{"formula": "CoFe", "sg": "R-3m", "case": "uniaxial ε_[0001] = +1.5%, ε⊥ = 0", "xc": "DFT (PBEsol)", "net spin moment [Bohr magnetons per atom]": 2.03, "lab value": "unstrained CoFe (ordered CsCl type, Pm-3m): saturation moment per atom 2.5 μB (298 K, atomically ordered, approximate value)"}
{"formula": "Ge2Sb2Te5", "sg": "P1", "case": "P1 configuration, 44% heteroatomic pairs", "xc": "DFT (PBE)", "average volume per atom [A^3/atom]": 32.0}
{"formula": "HfVW2Si4", "sg": "Pmm2", "xc": "PET-OMat-S (machine-learned potential)", "min. optical phonon freq. at Γ (imag. as negative) [cm⁻¹]": 63.31}
{"formula": "ordered Mg0.5Zn0.5O", "sg": "Cm", "xc": "DFT (LDA)", "remark": "doubtful: it includes the strain energy of another functional's geometry", "total energy with respect to the C2/m-ordered phase [meV atom⁻¹]": -3.783}
{"formula": "Hf2ZrSi3N8", "sg": "P1", "case": "+1% biaxial strain in the (010) plane", "xc": "optB88-vdW", "hole effective mass (harmonic mean over directions) [m0]": 1.364}
{"formula": "Al2AsSb", "sg": "P-4m2", "xc": "DFT (PBE)", "CBM effective mass [m0]": 0.11}
{"formula": "ZrVS4", "sg": "Pc", "case": "magnetic moments reversed on every other (001) plane", "xc": "DFT (PBEsol)", "average volume per atom [A^3/atom]": 17.4}
{"formula": "InBNSb", "sg": "R3m", "xc": "PET-MAD-S 1.6 (machine-learned potential)", "G_VRH [GPa]": 35.37, "modulus of elasticity (Hill average) [GPa]": 93.62, "elastic constant C11 [GPa]": 177.7, "elastic constant C12 [GPa]": 47.51, "elastic constant C13 [GPa]": 35.36, "elastic constant C33 [GPa]": 204.2}
{"formula": "GeCSi6", "sg": "R3", "case": "-2% biaxial strain in the (0001) plane", "xc": "DFT (r2SCAN)", "density of states within about 0.2 eV of the Fermi energy [states/eV per atom]": 0.131, "total energy per atom referenced to zero strain [meV atom⁻¹]": 8.834, "mean biaxial stress (tension positive) [GPa]": -4.256}
{"formula": "ZrMoS4", "sg": "P-6m2", "case": "biaxially strained by -2.4% in the (0001) plane, cell otherwise fixed", "xc": "DFT (LDA)", "min. optical phonon freq. at Γ (imag. as negative) [cm⁻¹]": 27.90}
{"formula": "Ga2AlAs3", "sg": "Imm2", "case": "-0.8% (001) biaxial strain", "xc": "DFT (PBEsol)", "cell parameter a [Å]": 3.995, "b [Å]": 11.98, "lattice parameter c [Å]": 5.724, "density [g/cm3]": 4.744, "avg. NN distance rNN [Å]": 2.454, "d_min(Al–first shell) [Å]": 2.452}
{"formula": "trigonal K3NaSe2O8", "case": "+1.5% uniaxial deformation along [1-100]", "xc": "DFT (r2SCAN)", "remark": "without LO-TO splitting", "top zone-centre optical mode [cm⁻¹]": 929}
{"formula": "L11 NiCu", "case": "at 6 GPa", "xc": "DFT (LDA)", "density of states at the Fermi energy [states/eV per atom]": 0.745, "average Fermi velocity [10⁵ m/s]": 4.022}
{"formula": "LiLa2FeO6", "sg": "R-3", "case": "+1.2% (0001) biaxial strain", "xc": "DFT (r2SCAN)", "average volume per atom [A^3/atom]": 11.4}
{"formula": "AlP2N3", "sg": "Fmm2", "xc": "rVV10", "average volume per atom [A^3/atom]": 11.8}
{"formula": "InGaNAs", "sg": "Pmm2", "xc": "PET-OMat-S (machine-learned potential)", "min. optical phonon freq. at Γ (imag. as negative) [cm⁻¹]": 88.06}